formula & space group & system & method & result \\
\hline
NbTe2 & - & ultrathin sheet & PBE & average DOS within approximately ±0.2 eV of the Fermi level 1.053 states/eV per atom; average in-plane Young's modulus of the sheet 53.86 N/m \\
ScGdO3 & P3m1 & - & r2SCAN & CBM effective mass 1.03 m_0 \\
V3PdCu3Mg & P4mm & - & revPBE & average DOS within approximately ±0.2 eV of the Fermi level 0.631 states/eV per atom \\
Y3InAlN5 & Cm & - & r2SCAN & Y-site bond length averaged over the 6 nearest neighbours 2.434 angstrom \\